With r²SCAN, we obtain for Rh$_{2}$MgSi in Fm-3m a reaction energy for release of solid Mg of 0.62 eV per Mg atom and a weight loss as magnesium in the first decomposition step of 4.7 %.